Computed values

At the r2SCAN meta-GGA level, Al5Hf2Si [P-4m2] shows a G-modulus of 102 GPa and a Young's modulus of 238 GPa.
According to r²SCAN+rVV10, InS2Y [R-3m] has a net magnetic moment μ of 0.00 μB/atom.
According to r2SCAN meta-GGA, BCu2GaS4 [I-4] has a maximum directional lattice thermal conductivity at room temperature from the Boltzmann transport equation with r2SCAN of 7.14 W m-1 K-1.
According to r2SCAN meta-GGA, Al2As4BeSi [I-4] has a volume per atom of 20.8 Å3/atom.
According to r²SCAN with spin-orbit coupling, ZnBe3Se4 [I-42m] has a r²SCAN linear spin-splitting constant α_CBM of 0.00 eV Å, a Rashba contribution to the spin texture at the conduction band edge (r2SCAN) of 0.00 % and a valley splitting at the valence band maximum (r2SCAN) of 0.000 meV.
According to PBE0, Ba2O16Te7 [C2] has a formation energy of -1.31 eV atom⁻¹.
At the r²SCAN, from the Fermi surface level, HfScTe3 [R-3] shows an average plasma frequency ω_p of 2.05 eV.
At the r²SCAN, from the optical spectrum level, CaY3O2N2 [P4/mmm] shows an ω_p,intra of 4.38 eV.
At the r2SCAN meta-GGA level, Cu3Sb4Sc3 [I-43d] shows a formation energy of -0.62 eV atom⁻¹.
At the r²SCAN+rVV10 level, In4LiP3STe [R3m] shows a net magnetic moment μ of 0.00 μB/atom.
According to r2SCAN meta-GGA, tetragonal beta-Bi2O3 has a net magnetic moment μ of 0.00 μB/atom.
At the r2SCAN meta-GGA level, Ag2CdSnTe4 [Pc] shows a net magnetic moment μ of 0.00 μB/atom.
According to HSE06 hybrid DFT, MgO5Zn4 [P2_1] has a computed E_g of 3.06 eV. As measured, Zn0.8Mg0.2O (alloy, wurtzite, P63mc) has an optical gap of 3.75 eV (film, 300 K, nominal composition, Mg fraction 0.1725 by EDX, Tauc plot of absorption).
According to r2SCAN meta-GGA, Sc2SeS [P63/mmc] has a volume per atom of 19.2 Å3/atom.
According to r²SCAN with the coupling to phonons, Au2Er2Sn [P4_2/mnm] has a γ (r2SCAN) of 4.84 mJ/(mol K²).
According to DFT (PBEsol), As2SSc3 [Immm] has a net magnetic moment μ of 0.00 μB/atom.
At the r2SCAN meta-GGA level, BiO2 [P6_3/mmc] (no spin) shows a formation energy of -0.72 eV atom⁻¹.
At the G0W0 from r²SCAN level, ScTiV2 [Fm-3m] (start: r²SCAN) shows a hot-electron lifetime at 2 eV (G0W0) of 6.3 fs, a hot-electron inelastic mean free path at 2 eV calculated with G0W0 of 1.2 nm, a quasihole lifetime at 2 eV from one-shot GW of 2.4 fs, an inelastic mean free path (IMFP) of 2 eV holes from G₀W₀ of 0.7 nm and a hot-electron inelastic mean free path at 5 eV calculated with G0W0 of 0.3 nm.
At the r2SCAN meta-GGA level, LuScAl6 [Fm-3m] shows a mass density of 4.52 g cm⁻³, an energy relative to competing phases of 6 meV/atom, an E_coh of 4.20 eV atom⁻¹ and a N(E_F) of 0.26 per eV per atom.
At the r²SCAN with independent particles and G0W0's gap level, O8SiSn6 [F-43m] shows an Abbe value of 15.1, a spread in the absorption edge across light polarizations of 0.00 eV, an ion-clamped dielectric constant within the independent-particle approximation (IPA) of 4.61, a maximum theoretical power conversion efficiency (PCE) of a solar absorber layer 500 nm thick of 1.7 % and an absorption coefficient at 589 nm of 0.00 per μm.
According to DFT (PBEsol), B4NbNi2RuTa2 [Pmm2] has a G-modulus of 169 GPa and a Young's modulus of 424 GPa.
At the r2SCAN meta-GGA level, the GaGe3Nb12 (211) surface [Fm-3] shows a surface energy of 1.99 J m-2.
According to r2SCAN meta-GGA, Ge2Hf7N10 [P-3m1] has a difference in reflectivity between polarization directions at a wavelength of 800 nm of 3 points.
According to r2SCAN meta-GGA, CaYHf2N4 [Imma] has a volume per atom of 12.9 Å3/atom.
According to r2SCAN meta-GGA, LiNbN2 [Pnma] has a formation energy of -1.14 eV atom⁻¹.
According to HSE06 hybrid DFT, Ge3S11W4 [P-3] has a computed E_g of 0.94 eV.
At the r2SCAN meta-GGA level, the CrN12Sn5Zn5 (010) surface [Pc] (no spin) shows an ionization energy of 5.24 eV.
According to HSE06 hybrid DFT, HgH2PO4 [P21/c] has a computed E_g of 4.55 eV.
According to HSE06 hybrid DFT, Cu2MgO4 [I4_1/amd] has an a-axis lattice thermal conductivity at room temperature (BTE, HSE06) of 47.51 W m-1 K-1, a lattice thermal conductivity along the b axis at room temperature from the Boltzmann transport equation with HSE06 of 47.51 W m-1 K-1, a lattice part of the thermal conductivity parallel to c at room temperature (Boltzmann transport theory, HSE06 hybrid DFT) of 6.53 W m-1 K-1, a phonon mean free path at 50% cumulative lattice thermal conductivity at room temperature (BTE, HSE06) of 59.3 nm, a direction-averaged LTC in the isotopically pure limit at room temperature (phonon BTE at the HSE06 level) of 34.65 W m-1 K-1 and a relative weight of the four-phonon channel in the scattering of phonons that carry heat, from HSE06-based Boltzmann transport at room temperature of 6.1 %.
According to HSE06 with spin-orbit coupling where it matters, at 300 K, Ge2SSe [P2_1/m] has an electron density-of-states effective mass (HSE06) of 0.72 mₑ.
According to r²SCAN+DMFT at 600 K with no U on the anions, Nb6O11V3 [C2/m] (double counting: following, bands: r2scan, kelvin: 600, wavelength: 633) has a R(633 nm) from DMFT of 38 %, a DMFT absorption coefficient at 633 nm of 21.2 per μm, an E(α = 5 μm⁻¹) in DMFT (insulator) of 1.4 eV and a DMFT solar absorptance of an insulating film 200 nm thick of 75 %.
According to r2SCAN meta-GGA, C5LiO2Ti6 [R-3m] has a volume per atom of 9.9 Å3/atom.